Crystal; Space group; Case; Theory; Remark; d_NN(Cd–N) at q = -1 [Å]; Cd displacement from the ideal lattice site, charge state -1 [Å]
YAl3N4; Cm; Cd on Y's site, an ordered alloy; HSE06; this charge state isn't settled; 2.14; 0.08